DFT results

A neutral interstitial C atom in W$_2$MoN$_3$ (P$\bar{6}$m2) (calculated in a cell of 24 atoms) was studied in LDA, where its density of states within about 0.4 eV of the Fermi energy equals 0.377 states/eV per atom. A neutral As-on-Ga antisite in GaAl2P2As (P3m1) (24-atom cell) was studied in LDA, where its calculated energy gap between occupied and unoccupied states equals 0.000 eV. As incorporated on the S sublattice (site 2 of 3) in Cd$_4$S$_3$Te (P3m1) (1 of 12 replaced) was studied in PET-OMat-S (machine-learned potential), where its substitution energy E$_{sub}$ equals 1.59 eV. Ti3F6Br5Cl (C2) was studied in r2SCAN+D3(BJ)-ATM, where its electron band mass equals 1.50 m_0. The (100) surface plane of Cu$_2$Sb (P4/nmm) (film 7.9 angstroms in thickness) was studied in vdW-DF2 (remark: doubtful: it includes the strain energy of another functional's geometry), where its γ$_{surf}$ equals 0.59 J m-2. Within r2SCAN+rVV10, As incorporated on the Te sublattice in a sheet of MoTe$_2$ (doped with 12.5% arsenic) is found to have a net spin magnetisation per cell of 1 μ_B and a largest local spin magnetic moment μ$_{spin}$ of 0.249 μ_B. Within GGA-PBE, N incorporated on the O sublattice (site 1 of 5) in Y$_2$GeSiO$_7$ (Cm) (1 of 21 replaced) is found to have a substitution energy E$_{sub}$ of 5.05 eV. A sheet of NbSSe (Pm) (1 layer) was studied in LDA, where its E$_{vac}$ − E$_F$ equals 6.08 eV. Br incorporated on the Se sublattice (site 3 of 3) in TiSSe (P3m1) (1 of 12 replaced) was studied in optB88-vdW (remark: doubtful: it includes the strain energy of another functional's geometry), where its substitution energy E$_{sub}$ equals -0.74 eV. The (10$\bar{1}$0) surface plane of Re$_3$Co (P6$_3$/mmc) (film 9.2 angstroms in thickness) was studied in LDA, where its mean NN distance equals 2.572 Å, its slab thickness between the outermost nuclei equals 7.441 Å and its smallest interatomic separation equals 2.519 Å. Within GGA-PBE, zinc-blende GaBi (remark: doubtful: it includes the strain energy of another functional's geometry) is found to have a heat of formation of 0.00 eV/atom. A (11$\bar{2}$0) slab of GaAlAs$_2$ (parent-cubic {110} orientation, with a thickness of about 10 Å) was studied in r2SCAN+D3(BJ), where its ionization potential (IP) equals 5.44 eV.